DFT results

crystal, space group, case, functional, remark, result
the reaction CH2CH* → C2H2* + H* on Al-terminated D023-ZrAl3(110), -, -, rev-vdW-DF2, -, "d(C–H) at the transition state for the bond being cleaved 1.42 Å; absolute value of the transition-state imaginary frequency, frozen slab 674 cm^-1; net atomic Bader charges summed over the adsorbate in the transition state -2.00 e; ZPE correction to Ea,fwd -0.17 eV"
AlN, P63mc, "Sn on Al's site at the threading edge (a-type) dislocation, Burgers vector 1/3⟨11-20⟩, line along [0001], glide plane (1-100), core structure: 4 ring, one defect per 10.0 Å of line", r2SCAN, not checked against measurements, (+1/-1) transition level above the bulk valence band maximum for the defect at the dislocation core 2.21 eV; Fermi level above the bulk VBM at which the defect in the bulk changes between charge states +1 and -1 3.92 eV
"O-covered Rh(111) at a coverage of 8.0 O atoms/nm², starting from the clean surface", -, "removal of one surface atom as RhO2(g), 0.75 nm² cell", RPBE//r²SCAN+rVV10, not checked against measurements; an upper bound; r2SCAN+rVV10's magnetism here may be an artefact, "minimum removal energy over the sites sampled, any ligands coming from the surface 3.98 eV"
a C dangling bond (backed by three Si) near the interface of SiO2 on the polar faces of 4H-SiC, -, "0.8 Å into the 4H-SiC from interface 2, the C face, (000-1), of 4H-SiC against SiO2, total charge 0, reaction: C• + H2S → C-SH + H", HISS, one path at one site in one model; the bonds that change differ from those named; the end is hardly a minimum; not checked against measurements, energy of the reaction-path end point relative to the neutral dangling bond and H2S at infinite separation 2.71 eV
"aqueous conversion of [Zr(C2H3O2)2(H2O)4]²⁺ (dodecahedral, singlet, ligand bound by 4 carboxyl O) to [Zr(C2H3O2)2(H2O)5]²⁺ (tricapped trigonal prismatic, singlet, ligand bound by 4 carboxyl O)", -, "balanced by liquid water; ligand, in any protonation state: acetate", ωB97M-V/SMD//B3LYP-D4 with no outer waters, not checked against measurements, standard Gibbs energy change at 25 °C 14.7 kJ/mol
α-Al2O3, -, "substitutional lanthanum on the aluminum site next to interstitial oxygen (La_Al–O_i), charge +1, spin 1/2, about C1 symmetry, nucleus: O with 1 O at 1.32 Å, 1 Al at 1.78 Å and 1 La at 2.56 Å, part of the defect and with the most spin", PBEsol on HSE06 geometries, -, a_iso(¹⁷O) -16.2 MHz; anisotropic ¹⁷O hyperfine coupling constant b (A∥ = a + 2b) -71.0 MHz; ¹⁷O quadrupolar coupling constant CQ 13.2 MHz; Voronoi atomic spin population ρ 0.394 electrons
Si–Ge bond cleavage in Si(GeH3)(OH)2-GeH3 (a cluster model of SiGe) by OH⁻ in aqueous solution, -, "4 further explicit waters, etchant at 1 mol/L, associative path", r²SCAN-D4/SMD//B3LYP-D4, "this method missed its lab check; in ωB97M-V/SMD it lies below a neighboring minimum, so is no barrier from that side", "ΔG_TS2 relative to the free reactants (Si-Ge breaking, T = 25 °C) 1.3 kJ/mol"
InN (P63mc) with Sn on 1.39% of the In sites (4.5×10²⁰ cm⁻³), -, "periodic array of neutral dopants, at the undoped r2SCAN lattice, no spin-orbit coupling", LAK on r²SCAN geometries, the same calculation in HSE06 missed its lab check, EF − EV 1.506 eV; increase in the optical absorption threshold energy 1.263 eV; optical (conductivity) effective mass of electrons 0.326 m_0; unscreened plasma energy ħω_p 1.37 eV
vacant O site near the boundary between SiO2 and GaN(1-100), -, "0.7 Å into the amorphous SiO2 from interface 1, total charge +2, reaction: H in the O vacancy + H on a nearby anion → the vacancy + H2", r²SCAN + harmonic transition-state theory, "one path at one site in one model; the H2 is bound to the site; only H's modes are counted, with one too many at the saddle; no tunnelling; not checked against measurements", H/D KIE for the forward step at 125 °C 1.3; H/D KIE for the forward step at 400 °C 1.2; KIE (kH/kD) of the reverse reaction at 125 °C 0.7; KIE (kH/kD) of the reverse reaction at 400 °C 0.8
"oxalic-acid-induced cleavage of the Zn-O bond in the Zn(OH)(H2O)2-OIn(OH)2(H2O) cluster model of an In, Ga, Zn or Sn oxide (e.g. IGZO or ITO), in aqueous solution", -, "3 further explicit waters, etchant at 1 mol/L, a path on which the metal first binds the new group", LC-ωPBE-D3(BJ)/SMD//B3LYP-D4, "this method missed its lab check; includes the metal's uptake of water; the metal may hold too few waters; forms with a further bridge, which can be much lower, were left out", "ΔGRC relative to isolated reactants (T = 25 °C) -74.8 kJ/mol; Gibbs energy of activation Δ‡G for TS1 measured from the isolated reactants (formation of the Zn-O bond, 25 °C) -68.2 kJ/mol; Gibbs free energy at 25 °C of intermediate Int1 (after the metal binds a new ligand other than water, before bond cleavage) referenced to the infinitely separated reactants -85.1 kJ/mol; relative free energy of TS2 at 25 °C (Zn-O bond formation, separated reactants taken as zero) -78.0 kJ/mol; ΔG(IM2) relative to isolated reactants (bond unbroken, new metal-bound group other than H₂O, T = 25 °C) -104.6 kJ/mol; ΔG(TS3, Zn–O cleavage) vs. separated reactants at 25 °C -72.3 kJ/mol"
monoclinic O2Zr, P21/c, "substitutional aluminum on the zirconium site next to substitutional hafnium on the zirconium site (AlZr–HfZr), charge 0, spin 1/2, about C1 symmetry, nucleus: Zr with 7 O at 2.05 to 2.32 Å, 2.32 Å from the atom with the most spin", PBEsol on HSE06 geometries, "a lower, rearranged state exists; the isotropic part is numerically unsure by about 3 MHz; the isotropic part lacks core polarization", isotropic ⁹¹Zr HFCC 7.26 MHz
CNTi2, I41/amd, "Va_Ti-mediated Li_Ti diffusion, an ordered alloy", r2SCAN, not checked against measurements; activation energies built on it missed their lab check, "migration barrier in all three dimensions 3.71 eV; maximum saddle-point energy of the dopant-moving jumps, with the lowest dopant–vacancy pair as zero 1.79 eV"
Ta, Im-3m, "indium replacing tantalum at the 71-degree mixed (1/2)⟨111⟩ dislocation, Burgers vector 1/2⟨111⟩, line along ⟨111⟩, glide plane (110), one defect per 8.5 Å of line", PBEsol, -, "In nearest-neighbour distance in bulk 2.89 Å; q_Löwdin(In), bulk -0.74 e"
4H-CSi, -, "substitutional scandium on the silicon site next to a silicon-on-carbon antisite defect (ScSi–SiC), 4H polytype, charge 0, spin 1/2, on the quasi-cubic site of C and the quasi-cubic site of Si, about C3v symmetry, nucleus: Si with 4 C at 1.90 Å, 3.22 Å from the atom with the most spin", PBEsol on HSE06 geometries, -, Voronoi atomic spin population ρ 0.004 electrons
Co atom dissolved interstitially in amorphous TiSi2O6, -, mean over cells' lowest sites, PBEsol on r²SCAN geometries, not checked against measurements; a learned potential made the glass, ε(3+/2+) − Ev 0.14 eV
Cl-terminated m-HfO2(-111) (9.2 Cl nm⁻²), -, "ligand transfer Cl* + HI → I* + HCl, which hands I to a top Hf atom (originally bonded to 4 O and 3 Cl), 1.31 nm² cell", HSE06-D3(BJ)//r²SCAN+rVV10, not checked against measurements; a far lower form of the product probably exists; includes the strain of a crowded layer; the product has a lower form, reaction energy ΔE = E(separated products) − E(separated reactants) 1.51 eV; ΔE_des of the gaseous product 0.69 eV
germanium vacancy (V_Ge) near the interface of SiO2 with (110)-oriented Si0.75Ge0.25 biaxially strained to match silicon, -, "2.8 Å into the Si0.75Ge0.25 from interface 1, at a site bonded to 4 Si", r2SCAN, one site in one model; the defect moves or rebonds away from this site; its rebonding leaves an atom further out short of a bond; not converged with the cell's size; the same calculation in HSE06 missed its lab check, "ε(-1/-3) − E_VBM, Si0.75Ge0.25 0.52 eV"
beta-Ga2O3, C2/m, "Ca on Ga's site next to interstitial H, in its lowest form at each charge", HSE06, the supercell may bias an open shell's anisotropy; it may have changed its form; not checked against measurements, "E_form(ε_biax = -2%) − E_form(ε_biax = 0), (001) plane, q = +1, EF = EV 501 meV"
Cu, Fm-3m, "cleavage along a (100) plane doped with Sc at Cu sites, 3.92 Sc per nm² or 1 per 4 primitive cells of the plane, neutral cell, cut between atomic planes 1.79 Å apart", RPBE on rescaled r²SCAN geometries, not checked against measurements, relaxed cleavage energy (sum over both faces) 2.32 J m⁻²
low-cristobalite SiO2(101) carrying 4.9 single (Q³) SiOH groups per 100 Å², -, "reaction O-GaEt2* + H2 → O-GaHEt* + C2H6 (co-reactant's ligand exchange; following O-H* + GaEt3 → O-GaEt2* + C2H6; the grafted Ga is bonded to one O and one OH of the surface), 1.63 nm² cell", transition-state theory on HSE06-D3(BJ)//r²SCAN+rVV10, r2SCAN+rVV10 missed its lab check on barriers, "log_10 r for barrier crossing from the gas phase (r in s⁻¹ per unoccupied site, p = 1 Torr, T = 100 °C) -19.0; log_10 r for barrier crossing from the gas phase (r in s⁻¹ per unoccupied site, p = 1 Torr, T = 200 °C) -14.0; log_10 r for barrier crossing from the gas phase (r in s⁻¹ per unoccupied site, p = 1 Torr, T = 300 °C) -10.8; log_10 r for barrier crossing from the gas phase (r in s⁻¹ per unoccupied site, p = 1 Torr, T = 400 °C) -8.5"
"substrate-free HfO2 film 6 cation layers thick, cut parallel to the (101) plane of the tetragonal P42/nmc crystal", -, "indexed on a 3.6 × 3.6 × 5.2 Å cell, with 2 H2O taken up on each face, doped with 1 Al for Hf and 1 interstitial H per 45 Å² cell, dopants in the outermost cation layer at the face with the lower vacuum level before doping", r²SCAN on r²SCAN+rVV10 geometries, not checked against measurements; the doped film is only metastable; sensitive to the arrangement of H, "vacuum-level offset relative to its undoped value (high-E_vac face minus low-E_vac face, labelled prior to doping) 0.26 eV"
Ti, P63/mmc, "self-supporting film (orientation (0001), thickness 3.01 nm), 13 atomic layers", RPBE on rescaled r²SCAN geometries, functionals differ widely on its moments, Fermi-level DOS per atom 1.03 states/(eV atom)
a single Fe adatom at a close-packed step of Au(100), -, -, r²SCAN+rVV10, this method missed its lab check on metal adatoms, "adatom adsorption energy at the lower step edge, referenced to the isolated atom (negative if bound) -3.893 eV"
HCl attack on a Hf(OH)F2-OHf(OH)3 cluster representing HfO2 with Hf–O bond rupture in aqueous medium, -, "3 further explicit waters, etchant at 1 mol/L, its parts already together, a path on which the metal first binds the new group", ωB97M-V/SMD//B3LYP-D4, "this method missed its lab check; the metal has fewer neighbors than in many solids, so may react far more easily than its film; the metal may hold too few waters; ωB97M-V's barriers on metals are below measured ones; forms with a further bridge, which can be much lower, were left out", activation free energy at 25 °C (largest rise from the reactants or any earlier minimum) 67.8 kJ/mol; log10 of the pseudo-first-order Eyring rate constant per bond in s⁻¹ at 25 °C and 1 mol/L preassociated etchant 0.9